{"formula": "monoclinic HfO2(010) between TiN(001) electrodes with 7.5 more O per nm²", "case": "Ti atom (bonded to 6 N at 1.96 to 2.34 Å; bonded to the added N; 0.3 Å into the electrode from the electrode's outer plane) at N on O's site (1.5 Å into the monoclinic HfO2(010) from the electrode's outer plane) in a stack", "xc": "r2SCAN ΔSCF", "remark": "atoms' shifts narrowly missed their lab check; one small model of the interface; includes a wider rearrangement of the stack", "core-level Ti 2p3/2 binding energy (from the Fermi level, calibrated to one measured line) [eV]": 455.20, "core-level Ti 2p binding-energy shift (relative to the mean line inside the electrode without the defect) [eV]": 0.05}
{"formula": "clean TiN(100) surface", "case": "surface Ti atom (bonded to 5 N, and to Br of the adsorbate; 0.1 Å below the adsorbate-free surface's top heavy atom; one of 3 alike) beside reacted SiBr4 (split into Br3Si (on Ti) and Br (on Ti)), 0.86 nm⁻² coverage", "xc": "PBEsol ΔSCF on r2SCAN+rVV10 geometries", "remark": "its lab check passed, but had no case like this; its calibration, in a metal, may not carry over; other products may be lower", "core-level Ti 2p3/2 binding energy (from the Fermi level, calibrated to one measured line) [eV]": 454.94}
{"formula": "hydroxylated anatase TiO2(001), with 4.7 terminal OH per nm²", "case": "surface Ti atom (bonded to 5 O, and to S of the adsorbate; 1.6 Å below the adsorbate-free surface's top heavy atom) beside intact adsorbed HexSH, coverage 0.78 per nm²", "xc": "r2SCAN ΔSCF on r2SCAN+rVV10 geometries", "remark": "its lab check passed, but had no case like this; the real surface's full reconstruction is left out; its calibration, in a metal, may not carry over; less sure for a transition metal in a compound", "core-level Ti 2p3/2 binding energy (from the vacuum level of the adsorbate-free surface, calibrated to one measured line) [eV]": 463.32}
{"formula": "clean Ti(0001) surface", "case": "surface Ti atom (bonded to 9 Ti, and to 3 C, O and Mo of the adsorbate; 0.1 Å above the adsorbate-free surface's top heavy atom) beside reacted Mo(CO)6 (split into C4MoO4 (on Ti), C (on Ti), O (on Ti) and CO (on Ti)), 0.84 nm⁻² coverage", "xc": "PBEsol ΔSCF on r2SCAN+rVV10 geometries", "remark": "its lab check passed, but had no case like this; other products may be lower", "core-level Ti 2p3/2 binding energy (from the Fermi level, calibrated to one measured line) [eV]": 454.03, "core-level Ti 2p3/2 binding-energy shift (relative to the substrate's own line) [eV]": 0.29}
{"formula": "monoclinic ZrO2(010) between TiN(001) electrodes with 5.5 more O per nm²", "case": "Ti atom (bonded to 1 O at 1.98 Å and 5 N at 2.03 to 2.18 Å; 2.9 Å from the defect's centre; in the electrode's outer plane) at N on O's site (0.7 Å outside the electrode's outer plane) in a stack", "xc": "PBEsol ΔSCF on r2SCAN geometries", "remark": "atoms' shifts narrowly missed their lab check; one small model of the interface; includes a wider rearrangement of the stack; atoms move off their sites", "core-level Ti 2p3/2 binding energy (from the Fermi level, calibrated to one measured line) [eV]": 456.14, "core-level Ti 2p binding-energy shift (relative to the mean line inside the electrode without the defect) [eV]": 0.65, "initial-state part of the Ti 2p shift (relative to the mean line inside the electrode without the defect) [eV]": 0.51, "final-state (screening) part of the Ti 2p shift (relative to the mean line inside the electrode without the defect) [eV]": 0.14}
{"formula": "bare Rh(111)", "case": "Ti atom (in Cl2Ti; bonded to 2 Cl, and to 4 Rh of the surface) of the adsorbed product of the step TiCl3* → TiCl2* + Cl* (earlier: TiCl4 dissociates at its bond to Cl), coverage 1.01 per nm²", "xc": "RPBE ΔSCF on r2SCAN+rVV10 geometries", "remark": "its lab check passed, but had no case like this; its calibration, in a metal, may not carry over; the product may have lower forms; less sure for a transition metal in a compound", "core-level Ti 2p3/2 binding energy (from the Fermi level, calibrated to one measured line) [eV]": 454.49}
{"formula": "bare GaAs(110)", "case": "Ti atom (bonded to 4 N, and to As of the surface) of intact adsorbed Ti(NMe2)4, coverage 0.74 per nm²", "xc": "HSE06 ΔSCF on r2SCAN+rVV10 geometries", "remark": "its lab check passed, but had no case like this; its calibration, in a metal, may not carry over; less sure, as electrons probably drifted into a level that the hole pulls down; less sure for a transition metal in a compound", "core-level Ti 2p3/2 binding energy (from the vacuum level of the adsorbate-free surface, calibrated to one measured line) [eV]": 461.15}
{"formula": "clean C54-TiSi2(001) slab", "case": "surface Ti atom (bonded to 7 Si, and to 5 C of the adsorbate; 0.5 Å above the adsorbate-free surface's top heavy atom) beside reacted HfCp(NMe2)3 (split into C6H18HfN3 (on Si and Ti) and C5H5 (on Ti)), 0.64 nm⁻² coverage", "xc": "RPBE ΔSCF on r2SCAN+rVV10 geometries", "remark": "its lab check passed, but had no case like this; the thin slab distorts; the surface is metastable, as it has a lower form; its calibration, in a metal, may not carry over; other products may be lower", "core-level Ti 2p3/2 binding energy (from the Fermi level, calibrated to one measured line) [eV]": 454.18}